PbTiO3(001) thin-film capacitor (polar tetragonal P4mm phase) with TiN(001) electrodes at zero bias (short circuit), 16 cation planes thick, ending in TiO2 below and PbO above, rock-salt TiN strained to fit the film, abrupt single-domain model, at the top electrode by RPBE on r2SCAN+rVV10 geometries (remark: the same calculation in r2SCAN+rVV10 missed its lab check; the electrode is strained by up to 8.1%; sensitive to the k-mesh; carriers spilled into the film in r2SCAN+rVV10, so barriers and fields reflect a pinned band edge, not the interface; includes any change in the interface's bonding) → change in the electron barrier on polarization switching (pointing away from the electrode minus toward it) 0.12 eV
gas-phase reaction Al(CH3)3 + Si(OCH3)(OSiH3)3 → Al(CH3O)(CH3)2 + Si(CH3)(OSiH3)3, second reactant: a molecular model of a methoxy group; surface modeled: silica by r2SCAN-D4//ωB97X-D3(BJ) (remark: not checked against measurements) → reaction enthalpy at 298 K -35.5 kJ/mol